Computed values

According to rev-vdW-DF2, MoOI4 adsorbed on Mo(321) (remark: some starts fell apart, so it may be short-lived) has a shortest bond from adsorbate Mo to surface Mo of 2.75 Å, a shortest bond from adsorbate I to surface Mo of 2.77 Å, a shortest bond from adsorbate O to surface Mo of 2.03 Å, a longest Mo-I bond length within the adsorbate of 3.07 Å and a Mo-O bond length within the adsorbate of 2.14 Å.

According to rev-vdW-DF2, Mo(N(CH3)2)2 adsorbed on Mo/N-terminated β-Mo2N(001) has a shortest bond from adsorbate Mo to surface Mo of 2.28 Å, a shortest bond from adsorbate N to surface Mo of 2.21 Å, a Mo-N bond length within the adsorbate of 2.13 Å and a longest C-N bond length within the adsorbate of 1.48 Å.